Calculated properties

Compound & Space group & Case & Functional & Mean outward shift of the defect site's first shell of neighbours [Å] & Largest shift of a host atom [Å] \\
\hline
ZnCdRh4O8 & F-43m & neutral O vacancy (next to 1 Cd and 3 Rh), 28-atom cell & DFT (PBEsol) & -0.240 & 0.623 \\